Simulation summary

GGA-PBE gives HfZrTaN3 [P3m1] (at 20 GPa) a relative volume change of -6.121 %.
HSE06@PBE gives a sheet of PtPdSe2S2 (remark: doubtful) an electron affinity of 4.22 eV.
GGA-PBEsol predicts that PtNi₃SiGe₃ [Pm] (+1.6% biaxial strain in the (001) plane) has a lattice parameter along the a axis of 5.446 Å, a cell length b of 3.531 Å, a c lattice constant of 5.740 Å, a D_calc of 9.283 g cm⁻³, an average nearest-neighbor distance of 2.362 Å and a minimum first-shell distance around Ni of 2.323 Å.
PBE+D3(BJ) predicts that VSnSe₄ [P3̄m1] has an atomic volume of 22.3 A^3/atom.
GGA-PBE gives ZnSnPAs [I2₁2₁2₁] (-2% biaxial strain in the (001) plane) a strain-induced change in total energy of 6.077 meV per atom and a mean biaxial stress (tension positive) of -1.972 GPa.
GGA-PBE predicts that BaSrHfSnO₆ [Pmmm] has an atomic volume of 14.4 A^3/atom.
GGA-PBEsol predicts that PtAg [Pm-3m] has a computed E_gap of 0.00 eV.
Measurements on AlAs (zincblende, F-43m) find a bulk modulus of 77 GPa. GFN1-xTB (tight binding) gives WZ AlAs an incompressibility of 67 GPa.
LDA predicts that Ba₂TiMoO₆ [Fm3̄m] has a N(E) within ~0.2 eV of EF of 0.309 states/eV per atom.
GGA-PBEsol predicts that CdMnS₂ [Cm] (-0.8% uniaxial strain along [010]) has a largest atomic spin magnetic moment of 4.086 Bohr magnetons, a strain-induced change in total energy of 0.228 meV per atom and an applied uniaxial stress (σ > 0 for tension) of -0.392 GPa.
GGA-PBE gives InGa₂Al₃N₆ [Cm] (at 8 GPa) an atomic volume of 11.3 A^3/atom.
r²SCAN gives GaAlB2N4 [Cm] (-3% biaxial strain in the (100) plane, other dimensions held) a CBM effective mass of 0.58 m0.